Computed values

[LDA] InAuSb [F-43m] (remark: without LO-TO splitting): highest zone-center phonon frequency = 114 cm-1
[PBEsol] Au2Ag6Sb [Immm] (remark: without LO-TO splitting): highest zone-center phonon frequency = 160 cm-1
[SevenNet-l3i5 (machine-learned potential)] Na3AsSe3 [R3c] (remark: without LO-TO splitting): highest zone-center phonon frequency = 228 cm-1
[PET-OMat-S (machine-learned potential)] Cs2SnBrI3 [I4mm] (remark: without LO-TO splitting): highest zone-center phonon frequency = 113 cm-1
[PET-OMat-S (machine-learned potential)] InGa5P3Sb3 [P3m1] (remark: without LO-TO splitting): highest zone-center phonon frequency = 333 cm-1
[SevenNet-l3i5 (machine-learned potential)] Au7Mn2 [P-31m] (remark: not the ground state; without LO-TO splitting): highest zone-center phonon frequency = 189 cm-1
[PET-OMat-S (machine-learned potential)] ordered In0.8Ga0.2P0.4Sb0.6 [C2] (remark: without LO-TO splitting): highest zone-center phonon frequency = 180 cm-1
[PET-OMat-S (machine-learned potential)] Zr4W [I4/m] (remark: without LO-TO splitting): highest zone-center phonon frequency = 179 cm-1
[SevenNet-0 (machine-learned potential)] CoCu2Al4 [R-3m] (remark: without LO-TO splitting): highest zone-center phonon frequency = 372 cm-1
[r2SCAN+rVV10] ordered ZnPb2I5.5Br0.5 [Pm] (remark: without LO-TO splitting): highest zone-center phonon frequency = 291 cm-1
[rev-vdW-DF2] Sc2S2Te [Immm] (remark: without LO-TO splitting): highest zone-center phonon frequency = 335 cm-1
[PBEsol] Ni5PdIn2 [I4/mmm] (remark: without LO-TO splitting): highest zone-center phonon frequency = 273 cm-1